Computed values

Q: What does DFT (PBEsol) give for rhombohedral Ca2SiGeO6 (R-3m) ((2+2) SL)?
A: The volume is 10 Å³ per atom.